| crystal | space group | system | method | remark | result |
|---|---|---|---|---|---|
| HgP₂ | Pna2₁, No. 33 | - | r2SCAN meta-GGA | - | maximum first-shell P–neighbour separation r_max 2.564 Å |
| Zn3In | R-3m | - | GAM | doubtful: it relaxed to a cell whose proportions differ from the given one's by over 8% | average DOS within approximately ±0.2 eV of the Fermi level 0.310 states/eV per atom; average band velocity magnitude at E_F 12.53 10⁵ m/s |
| ZrRu₂Zn | P4/mmm, No. 123 | - | BLYP | - | minimum optical phonon frequency ω_min at the Γ point (imaginary modes negative) 73.44 cm⁻¹ |
| AgBC₄N₄ | P4̄3m, No. 215 | +1.5% uniaxial deformation along [111] | r2SCAN meta-GGA | without LO-TO splitting | ω_max(Γ) 2322 cm⁻¹ |
| Au2Tl2I3Br5 | P1 | +1.5% biaxial strain in the (001) plane | DD-r2SCANH | - | calculated E_g^dir 1.631 eV |
| CuCrO₂ | Cmcm, No. 63 | external pressure of 1.5 GPa | TASK | - | magnetic moment 0.0 Bohr magnetons per atom |
| Al₃NPAs | P3m1, No. 156 | - | TPSS | - | calculated energy gap 0.0 eV |
| MgBeZn₄Te₆ | P3m1, No. 156 | - | GGA-PBEsol | - | incompressibility 49 GPa |